DFT results

elementary step CHCHCCHCH* + * → CHCHCCH* + CH* on Ir(100)
functional: harmonic transition-state theory on optB88-vdW//rev-vdW-DF2
remark: the same calculation in rev-vdW-DF2 missed its lab check on barriers
log10(k_1/s⁻¹), forward step, T = 200 °C: -1.7
log10(k_1/s⁻¹), forward step, T = 300 °C: 0.9
log10(k_1/s⁻¹), forward step, T = 400 °C: 2.7
log10 of the site-normalized backward rate constant in s⁻¹ at unit coverages, 300 °C: -0.4

reaction CpH* → (Cp)* + H* on Al/Cu-terminated θ-CuAl2(101)
functional: harmonic transition-state theory on optB88-vdW//rev-vdW-DF2
remark: the same calculation in rev-vdW-DF2 missed its lab check on barriers
log10(k_1/s⁻¹), forward step, T = 200 °C: 9.9
log10(k_1/s⁻¹), forward step, T = 300 °C: 10.7
log10(k_1/s⁻¹), forward step, T = 400 °C: 11.3
log10 of the site-normalized backward rate constant in s⁻¹ at unit coverages, 300 °C: 5.3
log10 of the reaction probability per gas-surface collision at 300 °C: -1.6

the reaction acac* + CH3OH* → Hacac* + CH3O* on Rh(100), Hacac: acetylacetone (enol), acac: acetylacetonate
functional: harmonic transition-state theory on optB88-vdW//rev-vdW-DF2
remark: the same calculation in rev-vdW-DF2 missed its lab check on barriers; close to its periodic image, so may depend on the cell's size; a lower minimum lies just before the saddle
200 °C forward rate constant per site at unit coverages, log10(k/s⁻¹): 11.5
300 °C forward rate constant per site at unit coverages, log10(k/s⁻¹): 11.4
400 °C forward rate constant per site at unit coverages, log10(k/s⁻¹): 11.3

the reaction Ru(chd)(CO)3* → Ru(chd)(CO)2* + CO* on Al/Ru-terminated RuAl(110), chd: 1,3-cyclohexadiene
functional: harmonic transition-state theory on r2SCAN+rVV10//rev-vdW-DF2
remark: the same calculation in rev-vdW-DF2 missed its lab check on barriers; the barrier may be too low, as DFT didn't follow the whole path; the slab's lower magnetic state isn't used
log10(k_1/s⁻¹), forward step, T = 200 °C: 10.6
log10(k_1/s⁻¹), forward step, T = 300 °C: 11.0
log10(k_1/s⁻¹), forward step, T = 400 °C: 11.3
log10 of the site-normalized backward rate constant in s⁻¹ at unit coverages, 300 °C: 4.3
log10 of the reaction probability per gas-surface collision at 300 °C: 0.0

reaction Ru(chd)(CO)3* → Ru(chd)(CO)2* + CO* on Ru(10-15) precovered with 5.9 NH per nm², 1.69 nm² cell, chd: 1,3-cyclohexadiene
functional: harmonic transition-state theory on optB88-vdW//rev-vdW-DF2
remark: the same calculation in rev-vdW-DF2 missed its lab check on clean surfaces' barriers; the layer rearranges into a higher form than its reference, and a lower one may exist; an adsorbed state may be short-lived; the search may have missed a lower arrangement of the layer; may be too fast, as any rise to the separated fragments isn't counted
log10(k_1/s⁻¹), forward step, T = 200 °C: 11.2
log10(k_1/s⁻¹), forward step, T = 300 °C: 11.6
log10(k_1/s⁻¹), forward step, T = 400 °C: 11.9

AlI3* → AlI2* + I* step on a NiAl(110) slab with Al/Ni termination and 3.0 Me-amd per nm² already adsorbed, 1.64 nm² cell, Me-amd: N,N'-dimethylacetamidinate
functional: harmonic transition-state theory on RPBE//rev-vdW-DF2
remark: a pose with a barely broken bond is lower; an adsorbed state may be short-lived; it may split as it lands; no saddle, as the path falls straight to the products; may be too fast, as any rise to the separated fragments isn't counted; the reactant is unbound in this method, so this means little
log10(k_1/s⁻¹), forward step, T = 200 °C: -20.5
log10(k_1/s⁻¹), forward step, T = 300 °C: -14.9
log10(k_1/s⁻¹), forward step, T = 400 °C: -11.0

H loss from N(CH3)2* to give CH3NCH2* and H* on the Si-terminated (10-12) facet of NbSi2 already carrying 5.9 C adatoms per nm², 1.53 nm² cell
functional: harmonic transition-state theory on r2SCAN+rVV10//rev-vdW-DF2
remark: the same calculation in rev-vdW-DF2 missed its lab check on clean surfaces' barriers; the surface itself rearranges; the layer rearranges into a lower form than its reference; the layer has a lower arrangement that the search missed; counts from the reactant's rearranged layer; the top may be too high, as its layer is in a higher form than the reactant's; the search may have missed a lower arrangement of the layer; the layer is metastable; a lower path, on which other bonds change too, may exist; the barrier may be too low, as DFT didn't follow the whole path
log10(k_1/s⁻¹), forward step, T = 200 °C: -3.1
log10(k_1/s⁻¹), forward step, T = 300 °C: -0.5
log10(k_1/s⁻¹), forward step, T = 400 °C: 1.4

NH3* + Cl* -> NH2* + HCl* step on the Al-terminated Ni2Al3(10-11) slab
functional: harmonic transition-state theory on rev-vdW-DF2
remark: this method missed its lab check on barriers; a lower minimum lies just before the saddle
200 °C forward rate constant per site at unit coverages, log10(k/s⁻¹): -3.6
300 °C forward rate constant per site at unit coverages, log10(k/s⁻¹): -0.9
400 °C forward rate constant per site at unit coverages, log10(k/s⁻¹): 1.1